At the LAK level, tetragonal KMgSb (P4/nmm) (in the unit cell of KMgBi) shows a computed electronic band gap of 1.6 eV.
According to DFT-LDA, trigonal CrMnSe$_{2}$ (P$\bar{3}$m1) (at 10 GPa) (remark: not the ground state) has a computed electronic band gap of 0.0 eV.
According to PET-OMAD-S (machine-learned potential), monoclinic Ta$_{2}$Nb$_{2}$V$_{3}$N$_{7}$ (C2/m) ((001) biaxial strain, ε = +2.4%) has a volume per atom of 10 A^3/atom.
According to PET-OMat-S+D3(BJ) (machine-learned potential), ZrTiCo2Bi2 (P-4m2) has an elastic stiffness constant C$_{44}$ of 51.69 GPa, a Poisson's ratio from the Hill-averaged bulk and shear moduli of 0.279, a polycrystalline longitudinal sound velocity of 4.708 km/s, a speed of sound (shear waves, polycrystal) of 2.607 km/s and a Debye characteristic temperature from elastic data of 326.6 K.
According to DFT (PBEsol), orthorhombic Fe$_{2}$CoPt$_{2}$Ir$_{3}$ (Pmm2) ((010) biaxial strain, ε = -2%) has a maximum first-shell bond length around iron of 2.728 angstrom and an out-of-plane strain normal to (010) of 2.060 %.
At the DFT (PBEsol) level, orthorhombic Si$_{5}$CGe$_{4}$ (Imm2) shows a computed electronic band gap of 0.0 eV.
According to HSEsol, Ga3Al2InN3P3 (P31m) has a computed electronic band gap of 0.0 eV.
According to CHGNet 0.3.0 (machine-learned potential), rhombohedral Sb (R-3m) (-2% biaxial strain in the (0001) plane) has a strain energy per atom of 1.329 meV/atom and a mean in-plane stress (negative in compression) of -0.608 GPa.
According to DFT (PBEsol), orthorhombic GeBi$_{2}$SeTe$_{3}$ (Imm2) has a formation energy from the elements of -0.1 eV per atom.
According to PET-MAD-S 1.6 (machine-learned potential), rhombohedral B$_{2}$NP (R3m) ((0001) biaxial strain, ε = -2%) has a strain energy per atom of 11.13 meV/atom and a mean in-plane stress (negative in compression) of -10.37 GPa.
At the DFT (PBEsol) level, rhombohedral Y$_{2}$NiAlO$_{6}$ (R$\bar{3}$) ((0001) biaxial strain, ε = -1%) shows an out-of-plane strain normal to (0001) of 0.800 %.
According to DFT-LDA, trigonal Mo$_{4}$SeTe$_{7}$ (P3m1) ((0001) biaxial strain, ε = +0.5%) has a volume per atom of 24 A^3/atom.
At the PET-OMAD-S (machine-learned potential) level, tetragonal BaPbZr$_{2}$O$_{6}$ (P4/mmm) (+0.8% axial strain in the [001] direction) shows a volume per atom of 14 A^3/atom.
According to EAM (force field), rhombohedral Fe$_{2}$Ni$_{5}$ (R$\bar{3}$m) has a G$_{Hill}$ of 76.60 GPa, a polycrystalline Young's modulus (Hill) of 202.0 GPa, an elastic stiffness constant C$_{11}$ of 286.0 GPa, an elastic stiffness constant C$_{12}$ of 121.0 GPa, an elastic stiffness constant C$_{13}$ of 109.7 GPa and an elastic stiffness constant C$_{33}$ of 442.9 GPa.
At the r2SCAN meta-GGA level, tetragonal Mn6PtNiN2 (P4/mmm, No. 123) (remark: without LO-TO splitting) shows an ω$_{max}$(Γ) of 727 cm-1.
According to PET-OMat-S (machine-learned potential), monoclinic Ge$_{2}$Bi$_{2}$Te$_{5}$ (Cm) ((100) biaxial strain, ε = +1%) has a volume per atom of 35 A^3/atom.
According to DFT (PBE), hexagonal delafossite ScCuO$_{2}$ ((0001) biaxial strain, ε = +0.8%) has a static dielectric constant ε$_{0}$ of 15.
According to GW (G0W0@PBE), half-Heusler TiPtGe (F$\bar{4}$3m) has a computed electronic band gap of 1.2 eV.
According to PW91, a sheet of TiOCl has a density of states N(E) averaged over approximately E$_{F}$ ± 0.2 eV of 0.504 states/eV per atom.
At the PET-OMAD-S (machine-learned potential) level, Ba2ZnTeO6 (Fm-3m) (remark: without LO-TO splitting) shows an ω$_{max}$(Γ) of 663 cm-1.
According to SevenNet-0 (machine-learned potential), MgZnHF3 (Cmcm) has a formation energy from the elements of -2.1 eV per atom.
According to DFT (PBE), orthorhombic TiTaSi$_{4}$ (Amm2) has a volume per atom of 15 A^3/atom.
According to DFT (PBEsol), orthorhombic MgPbS$_{2}$ (Pmmn) has a maximum first-shell bond length around sulfur of 3.044 angstrom.
At the r2SCAN meta-GGA level, MgTe (Fm-3m) shows a G$_{Hill}$ of 34.23 GPa, a polycrystalline Young's modulus (Hill) of 83.76 GPa, an elastic stiffness constant C$_{11}$ of 95.67 GPa, an elastic stiffness constant C$_{12}$ of 27.94 GPa and an elastic stiffness constant C$_{44}$ of 34.47 GPa.
According to HSE06@PBE, hexagonal MgS (P6$_{3}$mc) has a computed electronic band gap of 4.5 eV.
At the SevenNet-0 (machine-learned potential) level, monoclinic HfGeSi$_{2}$O$_{8}$ (C2/m) shows a volume per atom of 10 A^3/atom.
At the DFT (PBEsol) level, orthorhombic SiO$_{2}$ (C222$_{1}$) ((100) biaxial strain, ε = -3%) shows an average electron effective mass of 0.54 mₑ. Experiment gives SiO2 (amorphous) an electron mass of 0.5 m_e (film, tunnelling effective mass, thermally grown thin oxide, Fowler-Nordheim tunnelling).
According to DFT (PBE), a sheet of Mo$_{2}$Se$_{2}$TeS (+3% equibiaxial in-plane strain) (remark: without LO-TO splitting) has an ω$_{max}$(Γ) of 322 cm-1.
At the DFT (PBEsol) level, Ag2CeAs2 (P-3m1) (remark: doubtful) shows an average electron effective mass of 6.13 mₑ.
At the GW (G0W0@PBE) level, TiSiO4 (Cmmm) (+3% uniaxial strain along [001]) shows a computed electronic band gap of 2.9 eV.
At the DFT (PBE) level, W2SO9 (Cmmm) shows a volume per atom of 13 A^3/atom.
At the DFT (PBEsol) level, Sr2SnHfO6 (P4/mmm) shows a volume per atom of 14 A^3/atom.